DFT results

Formula; Space group; System; Functional; Remark; Result
wurtzite ZnO(0001), hydroxylated at 5.6 bridging OH per nm², with Br substituted for 1.8 OH per nm²; -; reaction OH(surface) + HBr(g) → Br(surface) + H2O(g), periodic surface cell, 1.08 nm² in area; RPBE//r2SCAN+rVV10; "not checked against measurements; a rebuilt layer, which a real surface needn't reach; the polar slab has an unscreened field"; "mean energy change of the reaction on going from zero to this coverage -1.28 eV; average reaction energy from 0.9 per nm² to this coverage -1.23 eV"
Pca2_1 ZrO2 (111) slab in vacuum (2 cation layers); -; polar c axis, in-plane lattice parameters relaxed, as-cut surface areas, clean surfaces, faces labeled by the as-cut polarization; PBEsol on r2SCAN+rVV10 geometries; "not checked against measurements; the film left that phase as it relaxed, and what it became depends on the search"; "surface excess energy per unit area relative to the parent crystal, averaged over both sides 0.820 J/m²; E − E(bulk monoclinic P21/c) 638.0 meV per cation; vacuum level step across the film (positive-polarization side minus negative-polarization side) -0.34 eV"
splitting of a free AlCl(PH3) molecule into neutral Al(PH3) and Cl fragments; -; -; ωB97M-V//ωB97X-D3(BJ); not checked against measurements; bond dissociation energy at 0 K 5.15 eV
SiHOC(CH3)(CHC(CH3)(O)) adsorbed on Ru(0001); -; -; RPBE//rev-vdW-DF2; the same calculation in rev-vdW-DF2 missed its lab check; reaction energy of formation from gaseous CH4, H2O, SiH4 and H2 5.15 eV
Si0.5Ge0.5(100)-(2×1) with one H per dimer atom; -; "etch step (*Ge)GeF3 + HF(g) → *GeH + GeF4(g) (HF breaking the last Ge-Ge back bond; once the site has reacted with 2 HF), periodic surface cell, 1.22 nm² in area"; HSE06-D3(BJ)//r2SCAN+rVV10; "r2SCAN+rVV10 missed its lab check on barriers; a lower path may exist; one random arrangement of the alloy"; "intrinsic activation energy (relative to the adsorbed reactant) 2.28 eV; saddle-point energy relative to the separated reactants 1.92 eV; reverse reaction barrier with the products still adsorbed 1.74 eV"
the aqueous reaction CH3C(O)OOH + SiH(SiH3)(OSiH3)2 → CH3COOH + Si(OH)(SiH3)(OSiH3)2; -; undissociated molecules at 1 mol/L in pure water, no explicit solvent; r2SCAN-D4/SMD//B3LYP-D4; checked against only a few measurements; ΔG_rxn at 25 °C -440.7 kJ mol⁻¹
splitting of Si(CH3)3–OSiH3 (a cluster mimicking low-k organosilica) at the Si–O bond by H2F3⁻ under aqueous conditions; -; direct reaction in 1 M etchant without forming an adduct, 3 extra explicit solvent waters; PBE0-D3(BJ)/SMD//B3LYP-D4; this method missed its lab check; "ΔGRC relative to isolated reactants (T = 25 °C) 30.0 kJ mol⁻¹; ΔG(25 °C) for separated reactants → TS (Si–O cleavage with Si–F formation and 2 H transfers) 89.5 kJ mol⁻¹; Gibbs free energy change from the separated reactants to the product complex at 25 °C 26.9 kJ mol⁻¹"
amorphous In-Ga-Zn oxide (In:Ga:Zn = 5:1:3); -; "In atom (bonded to 6 O; 3.05 Å from the defect) at interstitial H (charge +1; as a hydroxyl; nearest metals Zn at 2.4 Å, In at 2.7 Å, In at 2.9 Å, In at 2.9 Å and In at 2.9 Å)"; HSE06 on r2SCAN geometries; "such values missed their lab check, which had only other elements; a learned potential made the glass; includes a lasting rearrangement of the glass"; C_Q(¹¹⁵In) -222 MHz
(100) LiF surface; -; reaction Li* + F* + SiCl4(g) → Li vacancy + LiCl(g) + SiFCl3(g) at a top Li atom (originally bonded to 5 F), periodic surface cell, 1.18 nm² in area; r2SCAN+rVV10; this method missed its lab check on which materials etch; ΔE_rxn per atom removed (overall reaction) 3.25 eV
bare Mo(110) surface; -; "bis(ethylcyclopentadienyl)ruthenium adsorbed on a full inhibitor layer of bis(dimethylamino)dimethylsilane (bound by SiMe2(NMe2)2 → SiC6H17N2* + ½ H2; 2.0 per nm²), less one molecule per cell,, 1.54 nm² surface unit cell, gas-phase pressure of 10 Pa"; transition-state theory on optB88-vdW//r2SCAN+rVV10; "not checked against measurements; with estimated vibrations"; log10 of the equilibrium fractional coverage by the intact molecule at 250 °C, ignoring reactions 0.0
Al_Hf in TiN(111)/o-Hf0.5Zr0.5O2/TiN(111) (O excess of 5.6 nm⁻²); -; 3.1 Å into the orthorhombic Hf0.5Zr0.5O2 from the electrode's terminating plane at interface 1, site bound to 7 O atoms, 6.3×10¹³/cm²; GGA-PBEsol; "one site in one model; not checked against measurements"; defect formation energy with EF at the electrode's Fermi level, referenced to bulk fcc Al and hcp Hf 1.06 eV
bulk solid Fe2O3; R-3c; etch reaction 1/2 Fe2O3(s) + 3 Hacac(g) → Fe(acac)3(g) + 1.5 H2O(g); rev-vdW-DF2//r2SCAN+rVV10; "only r2SCAN+rVV10 has a lab check's verdict; another spin state is close in energy"; ΔE_rxn per atom removed (overall reaction) 0.39 eV
amorphous Si3N4 with 4.3 NH2 and 4.3 NH per nm², carrying the product of N-H* + Ru(C6H6)(chd) → N-Ru(C6H6)(chd·H)*; -; reaction Ru(C6H6)(chd·H)* + H2 → RuH(C6H6)* + chd·H2, 1.16 nm² of surface per supercell; r2SCAN+rVV10; "its edge-sharing tetrahedra may be unusually reactive; one patch of a glass that a learned potential made; other bonds change too; the precursor's own reaction is doubtful; the slab has a lower form"; Ru–H bond length of the newly formed bond in the product 1.60 Å
gas-phase reaction ZnMeI → ZnMe + I; -; -; PBE0-D3(BJ); -; "Zn-I bond length to the leaving ligand in the reactant 2.415 Å; sum of Wiberg-Mayer bond orders to the leaving ligand 0.51; reciprocal of the compliance constant of the bond that breaks 171 N/m; q_Bader(leaving ligand) in the reactant -0.47 e; bond snapping energy (electronic, unrelaxed fragments) 370 kJ mol⁻¹"
hydrogen-terminated silicon (100)-(2×1) with one hydrogen atom at each end of every dimer; -; "band of the rock of CH2 bonded to C and N (mixed with the rock of CH3 bonded to C; one mode per cell) at the reacting site after the step Si-H* + Hf(NEtMe)4 → Si-NEtMe* + HfH(NEtMe)3, computational cell 1.2 nm² in area"; r2SCAN+rVV10; "not checked against measurements; this method's intensities are noisy on Si and Ge, and weak ones by twofold or more; the product may have lower forms"; IR band intensity per simulation cell (electric field along the surface normal) 2.4 km/mol
bare Cu(111) surface; -; "reaction Ru(EtCp)2 → Ru(EtCp)* + EtCp* (Ru(EtCp)2 = bis(ethylcyclopentadienyl)ruthenium) at a full inhibitor layer of iodoethane (bound by EtI → C2H5* + I*; 2.7 per nm²), less one molecule per cell,, 1.48 nm² of surface per supercell"; rev-vdW-DF2//r2SCAN+rVV10; "not checked against measurements; the inhibitors move aside, over an unknown barrier"; reaction energy from the separated reactants to the adsorbed products 0.13 eV
gaseous TMCTS; -; name: 2,4,6,8-tetramethylcyclotetrasiloxane; PBE0-D3(BJ)//ωB97X-D3(BJ); -; "vertical ionization energy 9.56 eV; adiabatic ionization energy (AIE) 9.20 eV"
aqueous conversion of [Hg(SO4)(H2O)5] (octahedral, singlet, ligand bound by 1 sulfuryl O) to [Hg(SO4)(H2O)3] (seesaw, singlet, ligand bound by 1 sulfuryl O); -; "balanced by liquid water; ligand, in any protonation state: sulfate"; ωB97M-V/SMD//B3LYP-D4 with no outer waters; not checked against measurements; standard Gibbs energy change at 25 °C 9.5 kJ mol⁻¹
cubic boron nitride; F-43m; complex formed by substitutional silicon on the boron site and a missing nitrogen atom, charge -2, atom: Si with 3 B at 1.94 Å and 3 N at 2.04 Å, part of the defect; r2SCAN ΔSCF; "such values missed their lab check; the frozen core may make Si's shifts 10 to 20% too large"; "Si 2p BE shift referenced to the silicon-on-boron defect with charge +1 -6.08 eV; initial-state contribution to the Si 2p core-level shift relative to substitutional Si on the B site in charge state +1 -5.47 eV; core-hole screening contribution to the Si 2p binding-energy shift with respect to substitutional Si_B with charge +1 -0.61 eV"
H interstitial in amorphous InGaZnO4; -; charge state +1, OH group bound to Ga (1.92 Å) and Zn (2.16 Å) through O, H···O distance to the next O 1.92 Å; r²SCAN; "a learned potential made the glass; this method's wavenumbers just missed their lab check"; "harmonic wavenumber of the O–H stretching mode 3556 cm⁻¹; O–H bond length 0.975 Å; Bader net charge on hydrogen 0.58 e"
Al + Ga system (two neutral atoms in free space); -; positive sign corresponds to δ+ on Ga, lowest electronic state obtained; scalar-relativistic r2SCAN; -; "permanent dipole moment (PDM) at R = 1.1 Å 0.04 D; permanent dipole moment (PDM) at R = 1.2 Å 0.02 D; permanent dipole moment (PDM) at R = 1.3 Å 0.00 D; permanent dipole moment (PDM) at R = 1.4 Å -0.01 D; permanent dipole moment (PDM) at R = 1.5 Å -0.05 D; permanent dipole moment (PDM) at R = 1.6 Å -0.07 D"
Si substituting for Mo at the coincidence interface of tetragonal MoSi2(110) with TiN(001); -; single antisite per 1.06 nm², domain-matched 6:12 in surface cells, rotated 1.7°, residual strain of 2.7% and -3.8% in the TiN; GGA-PBEsol; "the same calculation in r2SCAN missed its lab check; an idealized interface, with no sites tried inside the TiN"; change in work of separation per antisite atom from the Rice–Wang model, antisite on the TiN fracture surface, negative for embrittlement 0.37 eV
indium phosphide; -; substitutional platinum on the indium site; DD-RSH-CAM; -; "nearest-neighbour Pt–P distance, charge state -2 2.34 Å; Δr(Pt) from the lattice site, q = -2 0.03 Å"
freestanding (-111)-oriented monoclinic HfO2 (P21/c) thin film with a thickness of 6 cation layers; -; bare, doped with 2 N for O and 1 O vacancy per 44 Å² cell, dopants in the outermost cation layer; LDA on r2SCAN+rVV10 geometries; the same calculation in r2SCAN+rVV10 missed its lab check; dopant segregation energy with respect to the film centre (negative if favourable) -0.540 eV per N